Calculated properties

Q: What does DFT (r2SCAN) give for a neutral P vacancy (site 1 of 3) in In2PSb in Pm (24-atom cell) (remark: doubtful)?
A: The net spin magnetisation per cell is 0.319 Bohr magnetons and the maximum local spin moment is 0.028 Bohr magnetons.

Task: estimate the DFT (r2SCAN) result for Al2S2Te in I41md, tetragonal.
Answer: crystal density 3.178 g cm⁻³, mean nearest-neighbour distance 2.336 angstrom, lattice parameter a 7.104 angstrom, unit-cell edge length c 10.17 angstrom and average distance between S and its 3 nearest neighbours 2.300 angstrom

Q: What does r2SCAN+SOC give for an Y5RuIr4(110) slab in P4/mmm, tetragonal (7.2 Å slab) (remark: doubtful: it includes the strain energy of another functional's geometry)?
A: The γ_surf is 1.63 J/m².

Task: estimate the hybrid DFT (HSE06) result for a Pd_{Ir} center (site 2 of 3) in Sc3Ir2Ni in P-3m1, trigonal (on 1 of 12 sublattice sites).
Answer: substitution energy 0.28 eV

Q: What does DFT (r2SCAN) give for a Mn_{Zn} center in MgCdZn2O4 in Amm2, orthorhombic (on 1 of 8 sublattice sites)?
A: The net spin magnetisation per cell is 5 Bohr magnetons and the maximum local spin moment is 4.395 Bohr magnetons.

Task: estimate the DFT (r2SCAN) result for MgAlInSnO6 in R3, rhombohedral.
Answer: effective mass of electrons 0.29 m_e

Q: What does DFT-PBEsol give for Cl substituting for Se in CdHg3Se4 in I-42m (1 in 16) (remark: doubtful: it includes the strain energy of another functional's geometry)?
A: The substitution energy is -0.26 eV.

Task: estimate the hybrid DFT (HSE06) result for Y4Cu4O4SeS3 in I4mm, tetragonal.
Answer: crystal density 5.659 g cm⁻³, mean nearest-neighbour distance 2.318 angstrom, lattice parameter a 5.418 angstrom, unit-cell edge length c 16.97 angstrom, average distance between Se and its 4 nearest neighbours 2.519 angstrom and average distance between S and its 4 nearest neighbours 2.411 angstrom

Task: estimate the DFT (r2SCAN) result for a Bi3InSe6(100) slab in Cmc21, orthorhombic (11.5 Å slab).
Answer: E_vac − E_CBM 3.71 eV

Q: What does DFT (r2SCAN) give for an Ir_{Ta} center in M-YTaO4 in C2/c, monoclinic (on 1 of 4 sublattice sites)?
A: The net spin magnetisation per cell is 2 Bohr magnetons and the maximum local spin moment is 0.906 Bohr magnetons.

Task: estimate the HLE17 result for a neutral V_{Se} center in CuAsSe in Pnma, orthorhombic (24-atom simulation cell).
Answer: electronic density of states near the Fermi level (within about 0.4 eV) 0.124 states/eV per atom

Q: What does r2SCAN+rVV10 give for WMoS2Se2 in Pmm2, orthorhombic?
A: The lattice parameter a is 3.235 angstrom, the lattice constant b is 12.80 angstrom and the unit-cell edge length c is 5.604 angstrom.

Q: What does r2SCAN+rVV10 give for a neutral V_{Hf} center in Hf2Pt2AlSb in Fdd2, orthorhombic (24 atoms per supercell, pure elements as reference) (remark: doubtful: it includes the strain energy of another functional's geometry)?
A: The defect formation energy is 4.68 eV.

Q: What does r2SCAN+SOC give for a neutral Ar interstitial in La2PtPdP2 in P-6m2 (24-atom cell, from the pure elements) (remark: doubtful: it includes the strain energy of another functional's geometry)?
A: The defect formation energy is 5.63 eV.

Q: What does vdW-DF2 give for a neutral Ba vacancy (20-fold site) in Ba3Pt7Cu2 in R-3m (36-atom cell, from the pure elements) (remark: doubtful: it includes the strain energy of another functional's geometry)?
A: The defect formation energy is 2.20 eV.

Task: estimate the Stillinger-Weber (force field) result for Cd2Zn3S4Se in I-4m2, tetragonal.
Answer: volume per atom 22.4 Å³ per atom